Computed values

r2SCAN+rVV10 predicts that CdSb2 in I4122 has a modulus of rigidity of 16 GPa and a Young's modulus of elasticity of 42 GPa.
DD-r2SCANH with spin-orbit coupling gives InGaAl2O6 in C2/c a calculated band-gap energy of 5.06 eV.
r2SCAN gives Sr7TiN6 in Pbcn a V/N of 19.1 Å³/atom.
Boltzmann equation in r2SCAN+rVV10 predicts that SnHg2Se4 in I-4 has a proportion of κL due to wave-like phonon tunnelling at 300 K (Boltzmann equation, r2SCAN) of 7.34 %, a ratio of maximum to minimum directional lattice thermal conductivity at 300 K from the Boltzmann transport equation with the r2SCAN functional of 1.37, a 300 K lattice thermal conductivity (LTC) in the lowest-κ direction from r2SCAN Boltzmann transport calculations of 0.79 W m⁻¹ K⁻¹, a r2SCAN Boltzmann-equation mean phonon linewidth relative to frequency at 300 K of 4.31 % and a mean phonon thermal conductivity κph at 300 K calculated using r2SCAN with van der Waals corrections of 0.981 W m⁻¹ K⁻¹.
r2SCAN+U gives MoGaO4 in I41md an E_f of -2.03 eV atom⁻¹.
r2SCAN gives SnHgCu2SeS3 in Cm a phonon MFP at 50% of cumulative κL at 300 K from the Boltzmann transport equation with r2SCAN of 70.6 nm and a four-phonon scattering fraction for heat-carrying modes at 300 K from the Boltzmann transport equation with r2SCAN of 27.6 %.
r2SCAN+rVV10, harmonic gives Pt2RbTe3 in R-3m a lowest r2SCAN phonon frequency at zone-boundary points q = G/2 (negative if imaginary) of 18 cm^-1, a highest Γ-point phonon frequency without LO-TO splitting (r2SCAN) of 188 cm^-1, a minimum optical phonon frequency at q = 0 (r2SCAN, imaginary given as negative) of 44 cm^-1, a mode-averaged phonon frequency ω_avg from the r2SCAN meta-GGA of 115 cm^-1, a r2SCAN-calculated energy of zero-point motion of 21.4 meV atom⁻¹ and a high-to-low edge ratio of the lowest-lying vibrational band gap at the r2SCAN level (1 if no gap opens) of 1.
phonons alone in r2SCAN, at 300 K gives Li3Cu2Al4 in P-3m1 an electron mean free path λ at 300 K (r2SCAN, with any SOC correction) of 33.6 nm and a phonon contribution to the electrical resistivity at 300 K at the r2SCAN level, with any spin-orbit coupling (SOC) correction included of 5.95 micro-ohm cm.
LDA gives V2TiN in P4/nmm a spin-fluctuation repulsion μs of 0.36.
linear response in r2SCAN predicts that ZrSc4N5 in I4/mmm has an electron-phonon interaction constant λ of 0.29.
HSE06 gives AlBiSeCl4 in I-4 a calculated minimum direct band gap of 3.43 eV.
r2SCAN predicts that NbZrP in Pnma has a modulus of rigidity of 107 GPa and a Young's modulus of elasticity of 267 GPa.
Boltzmann equation in r2SCAN+rVV10 gives BiGa2As in I-42d (remark: without scattering by electrons) a ratio of maximum to minimum directional lattice thermal conductivity at 300 K from the Boltzmann transport equation with the r2SCAN functional of 1.10, a 300 K lattice thermal conductivity (LTC) in the lowest-κ direction from r2SCAN Boltzmann transport calculations of 10.40 W m⁻¹ K⁻¹ and a mean phonon thermal conductivity κph at 300 K calculated using r2SCAN with van der Waals corrections of 11.1 W m⁻¹ K⁻¹.
r2SCAN predicts that Lu2SiI2 in R-3m has a vertical energy gap from the conduction band edge to the next band up of 2.80 eV, a closest approach in energy of the top valence band to the next lower band around the VBM of 0.00 eV, a smallest principal effective mass of holes of 0.55 mₑ, a hole effective mass in the heaviest direction of 28.08 mₑ, a magnitude of the exchange splitting of the valence band edge of 0.00 eV and a splitting between the top two valence bands at the VBM of 0.00 eV.
r2SCAN with the gap of HSE06, with independent particles predicts that thortveitite (Sc2Si2O7) has a largest principal static electronic refractive index n(0) of 1.78 and a Wemple–DiDomenico oscillator energy of 11.5 eV.
TASK predicts that BaLiAs in P-6m2 has a calculated difference between the minimum direct gap and the fundamental gap with the TASK functional of 0.00 eV.
r2SCAN predicts that NiZr4P in I422 has an E_f of -0.75 eV atom⁻¹.
r2SCAN predicts that the CuP2O6(100) surface in C2/c has a surface energy per unit area of 0.68 J/m^2.
r2SCAN, with independent particles predicts that CoNiPt2 in P4/mmm has an imaginary part of the film's refractive index at 365 nm of 3.13 and a Re(ñ) of the film at 365 nm of 1.72.
r2SCAN gives Al5Cu7Zr in Imm2 a V/N of 13.6 Å³/atom.
r2SCAN, from the Fermi surface predicts that ordered Hf0.75Zr0.25N in P63/mmc has a mean free-carrier plasma frequency ωpl of 3.95 eV.
r2SCAN gives Sn2MnCdO6 in R3 an E_f of -1.76 eV atom⁻¹.
r2SCAN predicts that Sn2Ti5 in C2/m has a bulk modulus K of 113 GPa.
r2SCAN+U gives Cu2Zn3(AsO4)4 in P1 an a-axis lattice thermal conductivity κ_lat at 300 K (r2SCAN+U, phonon BTE) of 1.54 W m⁻¹ K⁻¹, a lattice thermal conductivity along the b axis at 300 K (BTE, r2SCAN+U) of 1.07 W m⁻¹ K⁻¹, a c-axis lattice thermal conductivity at 300 K from the Boltzmann transport equation with r2SCAN+U of 2.03 W m⁻¹ K⁻¹, a phonon thermal conductivity κph in the direction where it is highest, from the Boltzmann equation with r2SCAN+U at 300 K of 2.25 W m⁻¹ K⁻¹, a Λ50 (r2SCAN+U phonon BTE, 300 K) of 27.6 nm and a r2SCAN+U BTE mean phonon thermal conductivity at 300 K neglecting phonon-isotope scattering of 1.58 W m⁻¹ K⁻¹.